Formula & Case & Theory & Shortest Mn-Rh distance [Å] & Bader charge of the Mn solute [e] & Expansion normal to the boundary, relative to the clean one [Å] & Magnetic moment of the Mn solute [μB] \\
\hline
Mn at the Σ11 (113)[1-10] STGB in fcc Rh & substitutional at Rh site, 1.19 solute atoms/nm² & DFT-r2SCAN & 2.50 & 0.89 & 0.00 & 3.66 \\